Calculated properties

At the r2SCAN, against HSE06's band edges level, a Ge-on-As antisite in ordered CdGeAs0.5P1.5 in C2 shows an acceptor level above the VBM of 0.48 eV and a deepest defect energy level (above the VBM or below the CBM, whichever is closer) of 0.48 eV.
According to r2SCAN+rVV10, FeTh3Br3 in P2_1/m has a mean atomic volume of 29.7 Å3/atom.
At the rev-vdW-DF2 level, PbSe3 in P2_1/m (spin-restricted) shows a mean atomic volume of 29.3 Å3/atom.
At the HSE06 hybrid DFT level, YGaS3 in Cmcm shows a calculated minimum direct band gap of 1.98 eV and a calculated fundamental gap including spin–orbit effects of 1.82 eV.
According to r2SCAN+rVV10, Cs3Hg4 in Immm has a density of 6.54 g cm⁻³, a ΔE vs. competing phases of 14 meV per atom, a cohesive energy per atom of 1.00 eV atom⁻¹ and a Fermi-level density of states of 0.72 per eV per atom.
At the r2SCAN meta-GGA level, NbFeAl in Amm2 shows an elongation ratio of the Wulff shape of 1.07, an equilibrium morphology flatness of 1.02, a mean specific surface energy of the Wulff polyhedron of 2.36 J/m^2, an E_form (5 nm NP) of -0.037 eV atom⁻¹ and a particle sphericity from the Wulff construction of 0.97.
According to r2SCAN meta-GGA, Mg2ZnTe3 in Cmc2_1 has a total magnetic moment per atom of 0.00 μ_B/atom.
According to r2SCAN+U, a (100) slab of Y2Mo4O15 in P2_1/c has an anion-site hydrogen adsorption energy ΔE_ads of -0.16 eV.
According to r2SCAN meta-GGA, GdGaGe in P3m1 has an incompressibility of 75 GPa.
At the r2SCAN+rVV10 level, Ca3Hg2 in P4/mbm shows a mean atomic volume of 29.6 Å3/atom.
At the r2SCAN+rVV10 level, the (101) surface of InGaBi2 in P4/nmm shows a surface energy per unit area of 0.56 J/m^2.
According to r2SCAN meta-GGA, a (111) slab of VMnCoGa in F-43m has a surface energy per unit area of 2.00 J/m^2.
At the r2SCAN+rVV10 level, Y6In2O in Fm-3m (remark: the magnetic order is undecided) shows a total magnetic moment per atom of 0.00 μ_B/atom.
At the r2SCAN+U level, a (10-10) slab of Zn2Mo3O8 in P6_3mc shows a surface energy per unit area of 1.93 J/m^2.
At the r2SCAN+U level, the (1-22) surface of Zr15VO32 in P1 shows a NH3 adsorption energy at a metal or metalloid cation site of -1.23 eV.
At the r2SCAN meta-GGA level, a (10-1) slab of Pr4Sb3Se in P2/c shows a r²SCAN adsorption energy E_ads of molecularly adsorbed NH3 of -0.92 eV.
According to r2SCAN meta-GGA, LaSbS3 in P2_1/c has a heat of formation of -1.37 eV atom⁻¹.
At the r2SCAN meta-GGA level, a (02-21) slab of Co3Ga2 in R-3m shows a surface energy per unit area of 1.67 J/m^2.
At the r2SCAN meta-GGA level, Ba2SrAl3N5 in P-1 (no spin) shows a calculated minimum direct band gap of 2.73 eV.
According to r2SCAN meta-GGA, Sr2PdIn3 in Cm has a calculated energy gap of 0.00 eV.
According to r2SCAN+rVV10, Ba3Sc2O6 in I4/mmm has a calculated energy gap of 2.33 eV.
At the r2SCAN meta-GGA level, Hf2Ta3Si4 in P2_1/c shows a modulus of elasticity in shear of 122 GPa and a modulus of elasticity of 303 GPa.
According to r2SCAN meta-GGA, IrSbSe4 in C2/m has a mean atomic volume of 25.4 Å3/atom.
At the the RPA on parting layers (on PBEsol's orbitals, with r2SCAN+rVV10's spacing and relaxation) level, Mg2SCl2 in P-3m1 shows an exfoliation energy per unit area at the RPA level of 8.4 meV/Å².
According to r2SCAN meta-GGA, interstitial H in Pd4Ge in P-1 has an E_bind (single H interstitial) of -0.03 eV, a relaxation volume of one H interstitial of 4.2 Å³ and a difference in total cell magnetic moment (with minus without one interstitial H atom) of 0.00 μ_B.
According to r2SCAN meta-GGA, a neutral vacant Se site in Mg2CdSe3 in Cc (selenium chemical potential at its upper limit) has a ΔEf of 3.48 eV.
According to r2SCAN meta-GGA, the (100) surface of SrRhPb in C2/m has a work function of 3.21 eV.
According to r2SCAN+rVV10, KAgSn in I4/mmm has a modulus of elasticity in shear of 14 GPa and a modulus of elasticity of 35 GPa.
At the r2SCAN meta-GGA level, Mn2Ru3Al6 in I4/mmm shows a mean atomic volume of 13.6 Å3/atom.
At the r2SCAN meta-GGA level, YCoGe in P4/nmm (spin-restricted) shows a heat of formation of -0.61 eV atom⁻¹.
At the r2SCANh level, Ca7Pd8InTe8O48 in P1 shows a heat of formation of -1.44 eV atom⁻¹.
According to RPBE, the (001) surface of ScZr4N5 in I4/m (slab: large) has an adsorption energy of atomic hydrogen at the GGA-RPBE level of -0.01 eV.